Simulation summary

Within Boltzmann equation in PET-MAD (on a structure that the potential relaxed and DFT didn't), marcasite FeS2 [No. 58] (temperature: 300, grain: 50) is found to have a Λ50 at 300 K (phonon BTE, MLIP) of 51.6 nm and an average lattice thermal conductivity at 300 K for a grain size of 50 nm (BTE, machine-learning potential) of 23 W/mK.

tetragonal LaAgOI2 [No. 129] (temperature: 300) was studied in Boltzmann equation in PET-MAD, on a structure that the potential relaxed and DFT didn't, where its Λ50 at 300 K (phonon BTE, MLIP) equals 7.5 nm.

rhombohedral RhF3 [No. 167] (temperature: 300) was studied in Boltzmann equation in PET-OMAD (on a structure that the potential relaxed and DFT didn't), where its Λ50 at 300 K (phonon BTE, MLIP) equals 58.0 nm.

cubic LaOF [No. 216] (temperature: 300) was studied in Boltzmann equation in PET-MAD (on a structure that the potential relaxed and DFT didn't), where its Λ50 at 300 K (phonon BTE, MLIP) equals 27.1 nm.